Calculated properties

Formula & Space group & Method & Result \\
\hline
Hg(IO$_{3}$)$_{2}$ (mercury(II) iodate) & P3 & PBEsol, of the electrons alone, at long wavelengths & refr. index 2.262; Δn 0.339 \\
HgRb$_{2}$Br$_{2}$F$_{2}$ & I4/mmm & r²SCAN+rVV10 & heat of formation -1.95 eV/atom \\
Na$_{2}$ZrO$_{3}$ (sodium metazirconate) & C2/c & r²SCAN+rVV10 & max(⟨m$_{e}$*⟩, ⟨m$_{h}$*⟩) 4.38 m₀; ⟨m*⟩(heavier carrier)/⟨m*⟩(lighter carrier) 3.11 \\
C2H & P-3m1 & DFT (r2SCAN) & 58.4 nm reflectivity calculated with time-dependent DFT 30.1 %; 30.4 nm reflectivity calculated with time-dependent DFT 2.42 %; 1/α at 58.4 nm (TDDFT) 5.5 nm; 1/α at 30.4 nm (TDDFT) 25.8 nm \\